Calculated properties

* ZrSn2S6, In-for-Sn substitution in a sheet, substituted fraction x = 1/6: DFT-PBEsol work function 6.72 eV
* MoW3Pt6Au6 [I4mm, no. 107]: EAM (force field) volume 16.7 Å³/atom
* Ge3Si2C [P3m1, no. 156]: PET-OMAD-S (machine-learned potential) energy of formation 0.32 eV/atom
* metallic lithium, slab model of the (110) surface, about 10 Å thick, with silver in place of the outermost lithium: DFT-PBE calculated band gap 0.00 eV